Compound  Symmetry  System  Method  Debye characteristic temperature from elastic data [K]
Zn5Mg3S6Te2  P3m1  -  r2SCAN  302.4
HfLi2K2S4  C2/m  constrained to the K2Li2HfSe4 lattice  HSE06  242.3
NiHf3N  Cmcm  -  r2SCAN  370.7
ZnSc2O  R-3m  on the lattice of MgSc2O  r2SCAN  405.2